Computed values

compound, symmetry, case, functional, remark, result
Y-doped tetragonal (P42/nmc) HfO2 with Y on 6.25% of cation sites and compensating vacancies on 1.56% of O sites, -, "film constrained in plane to the (111) net of the polar phase, biaxially strained by -1%, own lowest-energy orientation, alloy modeled by one Hf30Y2O63 SQS", DFT (LDA), "not checked against measurements; the tetragonal cell is distorted, and is tetragonal only on average", smallest of the three pseudocubic lattice parameters 5.031 angstrom; second-longest pseudocubic lattice parameter 5.037 angstrom; longest pseudocubic lattice constant 5.076 angstrom
a free-standing (011) film of 8 cation layers cut from monoclinic (P21/c) ZrO2, -, "at +1.5% biaxial strain, bare", r2SCAN+rVV10, not checked against measurements, "vertical distance from cation layer 1 to cation layer 2, counted from the surface and averaged over the upper and lower faces 1.223 angstrom; vertical distance from cation layer 2 to cation layer 3, counted from the surface and averaged over the upper and lower faces 2.296 angstrom; vertical distance from cation layer 3 to cation layer 4, counted from the surface and averaged over the upper and lower faces 1.456 angstrom; vertical distance from cation layer 4 to cation layer 5, counted from the surface and averaged over the upper and lower faces 2.188 angstrom"
Al(CH3)3Cl on Mo(111), -, -, RPBE//rev-vdW-DF2, "the same calculation in rev-vdW-DF2 missed its lab check; some starts fell apart, so it may be short-lived", "formation energy taking Al(s), CH4(g), HCl(g) and H2(g) as the reference states 0.00 eV"
LiCa2Si3, Pnnm, "r²SCAN meta-GGA geometry, axes labelled b, a, c from longest to shortest", DFT (r2SCAN), -, ⟨vF⟩ 5.64 ×10⁵ m/s
a Si dangling bond (backed by three Si) near the interface of SiO2 on Si0.75Ge0.25(001) strained to Si, -, "0.8 Å into the Si0.75Ge0.25 from interface 2, total charge -1, reaction: Si-H + H in a bond of the channel → bare Si + H2", hybrid DFT (HSE06), one path at one site in one model; the bonds that change differ from those named; the reactants have a lower arrangement; this method missed its lab check, activation energy of the forward reaction 0.88 eV
thermal atomic layer deposition of NiSi2 from sequential pulses of allyl(cyclopentadienyl)nickel(II) and Si3H8 on the Si-terminated NiSi2(111) surface, -, "doses: 10 Pa for 2 s then 100 Pa for 10 s, with 5 s purges", a mean-field microkinetic model on RPBE//rev-vdW-DF2 (worse than guessing on published processes), "this model missed its lab check; growth from the precursor alone may be false; the model has no sink for the precursor's carbon, so any that stays limits growth; no growth of NiSi2, with solid C favoured; that may be false, as this functional puts deposition too far uphill; not yet steady", "net GPC (Ni, 200 °C) 0.0065 atoms/nm²; net GPC (Si, 200 °C) 0.00 atoms/nm²; net GPC (Ni, 300 °C) 0.00 atoms/nm²; net GPC (Si, 300 °C) 0.00 atoms/nm²; net GPC (Ni, 400 °C) 0.00 atoms/nm²; net GPC (Si, 400 °C) 0.00 atoms/nm²"
clean TiO2 anatase (101), -, "ordered monolayer of the sulfonic acid C18H38O3S (R-SO3H → RSO3* + H*, R = octadecyl, H* on a surface anion), 2-molecule cell, 5.17 molecules/nm²", r2SCAN+rVV10 on rev-vdW-DF2 geometries, not checked against measurements, monolayer formation energy per molecule from the uncoated substrate and the vapor (negative values favorable) -3.11 eV
ZnO, -, "Mn incorporated on the Zn sublattice, total magnetization (μB): 3 for q = +2, 4 for q = +1", hybrid DFT (HSE06), such values missed their lab check, "accepting-mode phonon energy ħΩ for charge state +2, along the +2/+1 configuration coordinate 49 meV; structural relaxation energy of the q = +1 state from the atomic positions of the q = +2 state 1.22 eV; HR factor, q = +1, starting at the q = +2 geometry 24; accepting-mode phonon energy ħΩ for charge state +1, along the +2/+1 configuration coordinate 47 meV; luminescence band width at 0 K for capture of an electron by the defect with charge +2 0.62 eV"
gas-phase reaction AuMe3(PMe3) → AuMe3 + PMe3, -, -, ωB97M(2)//PBE0-D3(BJ), this method missed its lab check, enthalpy of bond dissociation at 298 K 183.5 kJ mol⁻¹
CH3N(CH3)CH2C(CH3)(O)O(a) → CH3N(CH3)CHC(CH3)(O)O(a) + H(a) on the Cu(111) facet, -, -, harmonic transition-state theory on rev-vdW-DF2, this method missed its lab check on barriers, "log10 of the forward rate constant in s⁻¹ at 200 °C 5.8; log10 of the forward rate constant in s⁻¹ at 300 °C 7.3; log10 of the forward rate constant in s⁻¹ at 400 °C 8.4; lg(k_rev/s⁻¹) at 300 °C, site-normalised, unit coverages 11.1"
electron-impact cracking of IrHF3 gas to IrF3⁺ + H + 2e⁻, -, -, B2GP-PLYP-D3(BJ)//ωB97X-D3(BJ), "not checked against measurements; includes a large, rough spin-orbit shift; a ground state's spin is unsure", thermodynamic threshold (T = 0 K) 13.19 eV
SiHCl2 bound to the silicon-terminated (10-11) face of hexagonal-phase MoSi2, -, -, rev-vdW-DF2, "this method missed its lab check; some starts fell apart, so it may be short-lived", "energy of formation from HCl(g), SiH4(g) and H2(g) -2.30 eV"
gas-phase dissociation Sn(nBu)Cl2 → Sn(nBu)Cl + Cl, -, -, r2SCAN-D4//ωB97X-D3(BJ), not checked against measurements, bond dissociation energy at 0 K 2.74 eV
[CrCl3(H2O)3] = [CrCl3(OH)(H2O)2]⁻ + H⁺ in aqueous solution, -, -, ωB97M-V/C-PCM//B3LYP-D4 with no outer waters and a literature proton hydration energy, the same calculation in ωB97M-V/SMD missed its lab check, acid ionization constant (pK_a) at 25 °C 3.6
the reaction SiH2SiH2* → 2 SiH2* on Si-terminated PtSi(011) (axes b < a < c), -, -, RPBE//rev-vdW-DF2, -, "forward barrier Ea,fwd, referenced to the adsorbed reactant 1.33 eV"
CH3N(a) → CH3(a) + N(a) on the W(110) facet, -, -, non-spin-polarized r2SCAN+rVV10//rev-vdW-DF2 in VASP, the same calculation in rev-vdW-DF2 missed its lab check; these minima needn't be the lowest, forward Eb with the local minimum just ahead of the TS on the path as initial state 1.666 eV; barrier of the reverse reaction from the nearest minimum on the product side of the transition state 2.196 eV
silicon atom replacing molybdenum in a free-standing 2H-MoS2 monolayer, -, -, hybrid DFT (HSE06), "such sites, shapes and spins missed their lab check", "Bader charge of the Si atom in charge state -1 2.47 e; total spin moment, charge state -2 0.0 μB; d_min(Si–S) in charge state -2 2.30 angstrom; Bader charge of the Si atom in charge state -2 2.47 e"
4H-SiC, -, "Fe incorporated on the C sublattice, 4H, Fe_C(k), q = +2, 2 unpaired spins, relaxed off-center, no phonon–carrier scattering, n_def = 1×10²⁰ cm⁻³, orientational average", PBEsol (partly with r2SCAN force constants) + T-matrix and Boltzmann transport, "the same calculation in r2SCAN missed its lab check on dopants that give free carriers; leaves out scattering by the defect's spin or reorientation; may not be converged in the phonon mesh; from a small supercell, whose images affect the defect strongly; rough, as it relaxed to another structure than r2SCAN's; that move may be an artifact of one k-point; sensitive to a small gap between the defect's levels", LTC at room temperature with the defect modelled solely by its mass difference ΔM 229 W/mK
"dissociative electron ionisation of an isolated SnHCl3 molecule giving neutral SnHCl2, Cl⁺ and 2 outgoing electrons", -, -, PBE0-D3(BJ)//ωB97X-D3(BJ), not checked against measurements, thermodynamic threshold (T = 0 K) 16.65 eV
bare Ru(0001), -, "reaction HfCp(NMe2)3 → Hf(C5H5)(NMe2)2* + NMe2* (HfCp(NMe2)3 = (cyclopentadienyl)tris(dimethylamido)hafnium) at a full inhibitor layer of acetylacetone (enol) (bound by Hacac → C5H7O2* + ½ H2; 2.5 per nm²), 1.57 nm² cell", r2SCAN+rVV10, "not checked against measurements; the inhibitors move aside, over an unknown barrier", "final-state energy with products adsorbed, relative to reactants at infinite separation 0.04 eV"
"a-InGaZnO4 (low density, 5.24 g/cc)", -, "O atom (neighbours Ga at 1.84 Å (which has 4 O), Ga at 1.89 Å (4 O), Zn at 2.01 Å (5 O); 2.53 Å from the defect) at an O vacancy holding one H (charge -1; as H on metal; the missing O was bonded to 2 In and 1 Ga; nearest metals In at 1.6 Å, In at 2.0 Å, In at 2.9 Å, In at 3.5 Å and Ga at 3.5 Å)", DFT (r2SCAN), "not checked against measurements; a learned potential made the glass; metals trap two of the electrons, and in HSE06 such forms are almost never as stable as charge +1; without the cell's charged background, about 0.2 eV higher per unit of positive charge; with the core hole its sign may differ", "O 1s XPS binding energy shift (initial-state approximation) referenced to the mean of all O sites in the defect-free film 0.06 eV; O 1s binding energy shift without final-state effects, relative to the same atom in the absence of the defect -0.81 eV"
In-Ga-O in the amorphous phase (In:Ga at. ratio 1:1), -, "Ga atom (bonded to 4 O; 3.86 Å from the defect) at an O vacancy holding one H (charge -1; as H on metal; the missing O was bonded to 3 In and 1 Ga; nearest metals In at 2.0 Å, Ga at 2.1 Å, In at 2.2 Å, In at 2.4 Å and Ga at 3.2 Å)", DFT (r2SCAN), "such values missed their lab check; a learned potential made the glass; it may ionize in a larger cell; metals trap two of the electrons, and in HSE06 such forms are almost never as stable as charge +1", ⁷¹Ga NMR quadrupolar coupling parameter C_Q 6.1 MHz; η (EFG) 0.20
hexagonal La2O3, P-3m1, "vanadium (V, which isn't a vacancy) on La's site, in its lowest form at each charge", DD-r2SCAN, the supercell may bias an open shell's anisotropy; not checked against measurements, "P_min (q = 0), lowest principal value of the elastic dipole tensor Pij (P > 0 for expansion) -8.7 eV; intermediate eigenvalue of the elastic dipole tensor in charge state 0 (positive for lattice expansion) -8.7 eV; P1 in the 0 charge state (elastic dipole principal values ordered P1 ≥ P2 ≥ P3, positive for dilatation of the crystal) 0.0 eV"
zircon (ZrSiO4), -, "vacancy-vacancy pair (V_O–V_O), lowest-energy structure taken separately for each charge", hybrid DFT (HSE06), the supercell may bias an open shell's anisotropy; not checked against measurements, "min eig(Pij), elastic dipole tensor, q = +1, EF − E_VBM = 0 (positive for expansion) -9.3 eV; middle eigenvalue of the elastic dipole tensor, charge state +1, EF at the valence band maximum (positive for lattice expansion) -5.2 eV; elastic dipole tensor, max. principal value (q = +1, EF at VBM, > 0 for expansion) 0.6 eV"